| formula | case | functional | remark | mean length of the stretching bonds [Å] |
|---|---|---|---|---|
| alpha-cristobalite SiO₂ (101) surface carrying 4.9 × 10¹⁴ single silanols/cm² | band of the O-H stretch of weakly hydrogen-bonded OH bonded to In and Si (one mode per cell) at the reacting site after the step O-SiMe3* + InMe3 → O-InMe2* + SiMe4 (earlier: SiMe3(NMe2) binds at O-H and loses NMe2 as HNMe2), lateral cell size 1.6 nm² | DFT-PBEsol | another conformer than in r2SCAN+rVV10; the product may have lower forms | 0.991 |